| Crystal | Symmetry | Theory | Crystal density [g/cm3] | Energy relative to competing phases [meV atom⁻¹] | E$_{coh}$ [eV/atom] | N(E$_{F}$) [per eV per atom] |
|---|---|---|---|---|---|---|
| Ti$_{5}$Sn$_{2}$B$_{8}$ | P$\bar{6}$m2 | r²SCAN | 5.66 | 41 | 6.20 | 0.18 |